Within r2SCAN+rVV10, YC (C2/m) is found to have a formation energy of -0.37 eV atom⁻¹.
Cs3Ce2US6 (C2/m) was studied in r2SCAN+rVV10, where its formation energy equals -2.00 eV atom⁻¹.